Computed values

According to r²SCAN+U, Mg$_3$O$_4$V (space group Pm-3m) has a shear modulus of 128 GPa and an elastic modulus (E) of 307 GPa. At the r²SCAN+rVV10 level, Y2Ni2Sn (space group Immm) shows a shear modulus of 35 GPa and an elastic modulus (E) of 94 GPa. According to r²SCAN+U, NaFeW$_2$O$_8$ (sodium iron double tungstate) (space group P2/c) has a shear modulus of 50 GPa and an elastic modulus (E) of 129 GPa. According to r2SCAN, TbWFe11 (space group Imm2) has a shear modulus of 78 GPa and an elastic modulus (E) of 200 GPa. At the r2SCAN level, Ca$_4$NiO$_6$ (space group R-3c) shows a shear modulus of 72 GPa and an elastic modulus (E) of 181 GPa. According to r²SCAN+rVV10, ReTeSe (space group F-43m) has a shear modulus of 52 GPa and an elastic modulus (E) of 130 GPa. At the r2SCAN level, alpha-BaCu$_2$Se$_2$ shows a shear modulus of 31 GPa and an elastic modulus (E) of 79 GPa. At the r2SCAN level, tetragonal lead tellurite shows a shear modulus of 21 GPa and an elastic modulus (E) of 53 GPa. At the r²SCAN+rVV10 level, LaInS3 (space group Pnma) shows a shear modulus of 42 GPa and an elastic modulus (E) of 108 GPa. At the r²SCAN+rVV10 level, CuIn$_2$PS$_2$ (space group I-4m2) shows a shear modulus of 28 GPa and an elastic modulus (E) of 75 GPa. At the r²SCAN+rVV10 level, Bi$_2$MgSe$_4$ (space group R-3m) shows a shear modulus of 22 GPa and an elastic modulus (E) of 55 GPa. At the r2SCAN level, Gd$_2$NbO$_7$Sc (space group Imma) shows a shear modulus of 96 GPa and an elastic modulus (E) of 244 GPa. At the r2SCAN level, FeMo$_4$Ta$_5$ (space group P4/mmm) shows a shear modulus of 82 GPa and an elastic modulus (E) of 219 GPa. According to r²SCAN+rVV10, In$_2$Se$_4$Y (space group R-3m) has a shear modulus of 6 GPa and an elastic modulus (E) of 16 GPa. At the r2SCAN level, VSCl (space group I-4m2) shows a shear modulus of 26 GPa and an elastic modulus (E) of 64 GPa. According to r2SCAN, Sr2ZnSi2O7 (space group P-421m) has a shear modulus of 47 GPa and an elastic modulus (E) of 122 GPa.